Simulation summary

InGaZnO₄ (amorphous), In atom (bonded to 5 O; to 6 O without the defect; 2.46 Å from the defect) at an O vacancy holding one H (charge -1; as H on metal; the missing O was bonded to 2 In and 2 Zn; nearest metals In at 2.0 Å, Zn at 2.0 Å, In at 2.5 Å, Zn at 2.8 Å and Ga at 3.6 Å) by HSE06 on r2SCAN geometries (remark: such values missed their lab check, which had only other elements; a learned potential made the glass; it may ionize in a larger cell; metals trap two of the electrons, and in HSE06 such forms are almost never as stable as charge +1; the sign means little, as η is near 1) => indium-115 quadrupolar coupling C_Q 257 MHz